Computed values

amorphous InGaZnO4 of low density (4.75 g/cm³), O atom (bonded to 2 In and 1 Ga; to 2 In, 1 Ga and 1 Zn without the defect; 2.31 Å from the defect) at an O vacancy (charge +2; the missing O was bonded to 2 In and 1 Ga; nearest metals In at 2.1 Å, In at 2.3 Å, Ga at 2.7 Å, Ga at 3.3 Å and Ga at 3.9 Å)
functional: HSE06 on r2SCAN geometries
remark: such values missed their lab check; a learned potential made the glass
¹⁷O quadrupolar coupling constant C_Q: 4.40 MHz